DFT results

revPBE predicts that a sheet of Bi2SeTe2 has an ionization energy of 5.44 eV.
PBEsol predicts that BaCaHf2O6 (Amm2) (remark: doubtful) has a reciprocal of the direction-averaged inverse hole effective mass of 1.774 m_0.
MACE-MPA-0 (machine-learned potential) predicts that In2GaPSb2 (Imm2) has a lowest zone-centre optic mode frequency (negative when imaginary) of 44.44 1/cm.
PBEsol predicts that CoPdNi2 (I-4m2) has a DOS within ~0.2 eV of E_F of 1.232 states/eV per atom, an average Fermi velocity of 2.690 10⁵ m/s, a spin polarization near the Fermi level of -74.20 %, a maximum atom-resolved spin moment of 1.801 μ_B, a directionally averaged bare plasma frequency of 6.101 eV and an in-plane Drude plasma frequency of 6.259 eV.
PBE gives a sheet of Bi3Sb3Se2STe6 a unit-cell parameter a of 7.385 angstrom, an average nearest-neighbor distance ⟨d_NN⟩ of 2.963 angstrom, a thickness t measured between outermost atomic centres of 7.379 angstrom, a minimum first-shell distance around S of 2.717 angstrom and a maximum distance from S to its first-shell neighbors of 2.717 angstrom.
PET-OMAD-S (machine-learned potential) predicts that Ti2PtPdSi2 (Pmn21) (+1% equibiaxial strain in (100)) has a strain energy per atom of 1.996 meV per atom and a mean in-plane stress σ_∥ (positive = tensile) of 2.251 GPa.
PET-OMAD-S (machine-learned potential) gives BAl2N2As (I-4m2) a lowest zone-centre optic mode frequency (negative when imaginary) of -105.6 1/cm.
r²SCAN gives Zr4Al3 (P6/mmm) (+2.4% equibiaxial strain in (0001)) a unit-cell parameter a of 5.570 angstrom, a cell length c of 5.316 angstrom, a ρ_calc of 5.183 g/cc, an average nearest-neighbor distance ⟨d_NN⟩ of 2.811 angstrom, a minimum first-shell distance around Zr of 2.556 angstrom and a maximum distance from Zr to its first-shell neighbors of 3.460 angstrom. Measurements on unstrained Zr4Al3 (P6/mmm) find a density of 5.3 g/cm³ (given as specific gravity). Measurements on unstrained Zr4Al3 (Z, P6/mmm) find a = 5.433, c = 5.39 Å.
HSE06 predicts that a sheet of WHfTe4 (remark: doubtful: the step to a band edge, which was taken from another method's bands, may not hold here) has an ionization energy of 5.46 eV.
PBE predicts that Gd2MnAlO6 (R-3) (external pressure of 8 GPa) (remark: doubtful) has a DOS within ~0.2 eV of E_F of 0.402 states/eV per atom and a spin polarization near the Fermi level of 77.13 %.
PBEsol gives ZnS (P63mc) (+1% equibiaxial strain in (0001)) a unit-cell parameter a of 3.826 angstrom, a cell length c of 61.49 angstrom, a ρ_calc of 4.151 g/cc, an average nearest-neighbor distance ⟨d_NN⟩ of 2.324 angstrom, a minimum first-shell distance around S of 2.323 angstrom and a maximum distance from S to its first-shell neighbors of 2.335 angstrom. In the lab, unstrained ZnS (wurtzite 2H, P63mc) shows a density of 4.09 g/cm³ (X-ray density).
PBE predicts that chalcopyrite CuGaSe2 (I-42d) (+0.5% biaxial strain in the (001) plane) has a unit-cell parameter a of 5.700 angstrom, a cell length c of 11.20 angstrom, a ρ_calc of 5.316 g/cc, an average nearest-neighbor distance ⟨d_NN⟩ of 2.444 angstrom, a minimum first-shell distance around Se of 2.434 angstrom and a maximum distance from Se to its first-shell neighbors of 2.473 angstrom. Measurements on unstrained CuGaSe2 (chalcopyrite, I-42d) find a = 5.614, c = 11.03 Å (298 K) and a density of 5.56 g/cm³.
PBEsol predicts that Pb3ZrSn2O9 (Pmm2) (+1% equibiaxial strain in (001)) has a strain energy per atom of 2.111 meV per atom and a mean in-plane stress σ_∥ (positive = tensile) of 2.463 GPa.
PBE+D3 predicts that AgCuCl2 (R-3m) (at 4 GPa) (remark: doubtful: the gap is so narrow that the bands may be crossed or inverted) has a calculated bandgap energy of 0.08 eV.
PBE gives Al2O3 (R-3) (-4.5% equibiaxial strain in (0001)) an ε_s of 8.4. When unstrained Al2O3 (α, R-3c) is measured, the static permittivity is 9.7.
PBE gives ScInSi2O7 (C2) (+2% biaxial strain in the (010) plane) a calculated bandgap energy of 3.57 eV.
HSEsol predicts that KSc2TaO6 (P4mm) has a calculated minimum direct band gap of 3.679 eV.
LDA predicts that Ta2WNbSe8 (P3m1) (remark: doubtful: it includes the strain energy of another functional's geometry) has a formation energy from the elements of -0.77 eV atom⁻¹.
PET-OMat-S (machine-learned potential) predicts that Rh4CoAl3 (P3m1) has a lowest zone-centre optic mode frequency (negative when imaginary) of 54.21 1/cm.
PBE gives ZrZnP (P-62m) (+2.4% uniaxial deformation along [0001]) a DOS within ~0.2 eV of E_F of 0.555 states/eV per atom, a strain energy per atom of 3.048 meV per atom and an axial stress under uniaxial loading (tensile positive) of 2.551 GPa.
PBEsol predicts that LaBiRu2O6 (R32) (at 7.5 GPa) (remark: doubtful) has a DOS within ~0.2 eV of E_F of 0.533 states/eV per atom.
PET-OMat-S (machine-learned potential) predicts that ZnPtF6 (R-3) has a Voigt–Reuss–Hill shear modulus of 23.18 GPa, a Hill Young's modulus E_H of 56.59 GPa, a C11 of 56.17 GPa, a C12 of 5.20 GPa, a C13 of 32.26 GPa and a C33 of 80.38 GPa.
WC predicts that α-Sn (Fd-3m) has a ν_VRH of 0.280, an empirical-model Hv of 3.291 GPa, a polycrystalline longitudinal sound velocity of 3.547 km/s, a S-wave velocity of the polycrystalline material of 1.962 km/s and an elastic-constant Debye temperature T_D of 199.3 K. Measurements on it find a Debye temperature of 210 K (gray). Measurements on Sn (I41/amd) find a Poisson's ratio of 0.33 (293 K, annealed), a longitudinal speed of sound of 3.32 km/s (298 K) and a transverse speed of sound of 1594 m/s (293 K). Measurements on Sn (body-centred tetragonal, I41/amd) find a Knoop hardness of 7 kgf/mm², or 0.069 GPa.
AM05 gives ordered CdTe0.75S0.25 (Cm) (remark: doubtful: it includes the strain energy of another functional's geometry) a formation energy from the elements of -0.42 eV atom⁻¹.